{"compound": "Na2OsCdH6", "space_group": "P-3m1", "method": "r2SCAN meta-GGA", "electron density of states mass [m_e]": 1.6, "effective density of conduction states at 300 K [per cm³]": 5.1e+19, "distance to the next conduction band [eV]": 1.05, "hole mass [m_e]": 4.5, "hole density of states mass [m_e]": 8.9, "effective density of valence states at 300 K [per cm³]": 6.7e+20}
{"compound": "CaCeAg₂Cl₈", "space_group": "P2/m", "method": "r2SCAN+rVV10", "electron density of states mass [m_e]": 33, "effective density of conduction states at 300 K [per cm³]": 4.8e+21, "distance to the next conduction band [eV]": 0.08, "hole mass [m_e]": 3.1, "hole density of states mass [m_e]": 6.9, "effective density of valence states at 300 K [per cm³]": 4.5e+20}
{"compound": "C₁₀H₁₅N₉Zn", "space_group": "P1̄", "method": "r2SCAN+rVV10", "electron density of states mass [m_e]": 9.9, "effective density of conduction states at 300 K [per cm³]": 7.8e+20, "distance to the next conduction band [eV]": 0.05, "hole mass [m_e]": 16, "hole density of states mass [m_e]": 12, "effective density of valence states at 300 K [per cm³]": 9.9e+20}
{"compound": "NaAcSe₂", "space_group": "I4₁/amd", "method": "r2SCAN+rVV10", "electron density of states mass [m_e]": 1.4, "effective density of conduction states at 300 K [per cm³]": 4e+19, "distance to the next conduction band [eV]": 0.00, "hole mass [m_e]": 1.3, "hole density of states mass [m_e]": 3.9, "effective density of valence states at 300 K [per cm³]": 1.9e+20}
{"compound": "Hf₂Ni₂AlBi", "space_group": "I4̄2d", "method": "r2SCAN meta-GGA", "electron density of states mass [m_e]": 0.77, "effective density of conduction states at 300 K [per cm³]": 1.7e+19, "distance to the next conduction band [eV]": 0.00, "hole mass [m_e]": 1.1, "hole density of states mass [m_e]": 3.8, "effective density of valence states at 300 K [per cm³]": 1.8e+20}
{"compound": "SrPb₂UO₈", "space_group": "Cmmm", "method": "r2SCAN meta-GGA", "electron density of states mass [m_e]": 1.5, "effective density of conduction states at 300 K [per cm³]": 4.5e+19, "distance to the next conduction band [eV]": 0.62, "hole mass [m_e]": 1.2, "hole density of states mass [m_e]": 6.1, "effective density of valence states at 300 K [per cm³]": 3.8e+20}
{"compound": "Li₂MnGeCl₆", "space_group": "R3", "method": "r2SCAN+U", "electron density of states mass [m_e]": 6.2, "effective density of conduction states at 300 K [per cm³]": 3.9e+20, "distance to the next conduction band of its spin [eV]": 0.04, "hole mass [m_e]": 2.1, "hole density of states mass [m_e]": 2.0, "effective density of valence states at 300 K [per cm³]": 6.9e+19}
{"compound": "Li₂NpBr₆", "space_group": "P3̄1c", "method": "r2SCAN+rVV10", "electron density of states mass [m_e]": 24, "effective density of conduction states at 300 K [per cm³]": 2.9e+21, "distance to the next conduction band of its spin [eV]": 0.00, "hole mass [m_e]": 20, "hole density of states mass [m_e]": 13, "effective density of valence states at 300 K [per cm³]": 1.2e+21}